Calculated properties

Q: What does DFT-HSE06 give for Co2Al2Ge (P-3m1, #164)?
A: The volume is 13.0 Å³ per atom.

Task: estimate the PET-OMat-S (machine-learned potential) result for Cu2SnTe3 (Imm2) (remark: without LO-TO splitting).
Answer: highest zone-center phonon frequency 174 cm⁻¹